First-principles data

compound	space group	method	result
Rb<sub>2</sub>ZrAt<sub>6</sub>	Fm-3m	r²SCAN+rVV10 shifted to the HSE06 gap	refractive index at long wavelengths 2.32; electronic permittivity 5.39; refractive index at 589 nm 2.79; onset of direct absorption at 1 per μm 2.21 eV; calculated onset above band gap 0.12 eV; onset of direct absorption at 10 per μm 2.47 eV
K<sub>5</sub>AsS<sub>4</sub>F<sub>2</sub>	Amm2	r²SCAN+rVV10 shifted to the HSE06 gap	refractive index at long wavelengths 1.76; electronic permittivity 3.09; refractive index at 589 nm 1.81; birefringence at long wavelengths 0.016; birefringence at 589 nm 0.018; Abbe number 21